Computed values

When BaSr2O3 (Immm) is calculated with r²SCAN, the static dielectric constant is 28.4.
When ClEuI (Pmmn, No. 59) is calculated with r2SCAN+rVV10 (remark: the magnetic order is undecided), the magnetic moment is 2.33 μB per atom.
When N36Ti35 (P-31m, No. 162) is calculated with r²SCAN, the density is 5.33 g/cm³, the energy above competing phases is 6 meV/atom, the cohesive energy is 6.66 eV/atom and the states at Fermi level is 0.38 per eV per atom.
We ran HSE06 on Ba3O5Ti (P4/ncc, No. 130) and found that its calculated least direct gap is 4.34 eV.